## Ag4Br2Cl2F in C2/m
r²SCAN+rVV10 results
density of states at the Fermi level: 0.73 per eV per atom